DFT results

| compound | space group | case | functional | average outward relaxation of the first-neighbor shell around the defect [Å] | maximum host-atom displacement Δr_max [Å] |
|---|---|---|---|---|---|
| Rh₃CuAl₂ | P4/mmm, tetragonal | neutral copper vacancy (VCu), calculated in a cell of 24 atoms | DFT-r2SCAN | -0.032 | 0.082 |
| Ta₂RuNiSi₂ | R3m, rhombohedral | neutral ruthenium vacancy (VRu), calculated in a cell of 24 atoms | DFT-r2SCAN | -0.153 | 0.408 |
| Rb2PdF2Cl2 | Pmm2 | neutral F vacancy, 28-atom cell | DFT-r2SCAN | 0.055 | 0.220 |
| ordered Mg₀.₂₅Cd₀.₁₂₅Zn₀.₆₂₅O | P3m1, trigonal | neutral zinc antisite on the magnesium site (ZnMg) (site 1 of 2), calculated in a cell of 48 atoms | DFT-HSE06 | 0.013 | 0.017 |
| WMoCr | P3m1, trigonal | neutral chromium vacancy (VCr) (next to 3 Cr, 5 Mo and 6 W), calculated in a cell of 36 atoms | DFT-r2SCAN | -0.015 | 0.037 |
| Ag₂Al | P6̄2m, hexagonal | neutral silver antisite on the aluminum site (AgAl) (site 2 of 2), calculated in a cell of 27 atoms | DFT-r2SCAN | 0.031 | 0.074 |
| Ti₄MnSe₈ | I4̄m2, tetragonal | neutral manganese antisite on the titanium site (MnTi), calculated in a cell of 26 atoms | DFT-PBEsol | -0.103 | 0.248 |
| LiTiNO | Pmmn, orthorhombic | neutral nitrogen vacancy (VN), calculated in a cell of 32 atoms | DFT-PBEsol | 0.104 | 0.126 |